Within DD-r2SCAN, the V(S)–V(S) center in zinc-blende ZnS in F-43m, #216 (charge-state-specific ground-state geometry) (remark: not checked against measurements) is found to have a V_rel (q = +2, E_F = VBM) of 4.2 Å³, a charge-state +2 relaxation volume, Fermi level pinned to the conduction band edge of 24.0 Å³, a minimum dE_f/dε over defect orientations for biaxial tensile strain in the (001) plane, q = +2, E_F at the VBM of -57 meV/%, a largest (most positive) strain derivative of the formation energy among defect orientations, (001) biaxial tension, charge state +2, Fermi level at the valence band maximum of 11 meV/%, a rate of change of the formation energy with uniaxial-stress tensile strain along [110], q = +2, Fermi energy at the valence band edge, lowest value over orientations of -29 meV/% and a maximum strain derivative of the defect formation energy over orientations, uniaxial tension along [110], charge state +2, Fermi level at the VBM of 39 meV/%.
Within rev-vdW-DF2, the reaction ScCl3* + Al* → ScCl2* + AlCl* on Al/Sc-terminated Al3Sc(111) precovered with 16.4 Al per nm² (supercell area of 1.16 nm²) (remark: the surface itself rearranges; the layer rearranges into a lower form than its reference) is found to have a length of the breaking Sc-Cl bond in the transition state of 4.53 Å, a forming Cl-Al bond distance at the TS of 2.75 Å, a transition-state imaginary-mode wavenumber with immobile slab atoms, sign dropped of 73 cm⁻¹, a net charge on the adsorbate at the saddle point (Bader partitioning) of -0.63 e and a ΔZPE‡ (forward) of -0.01 eV.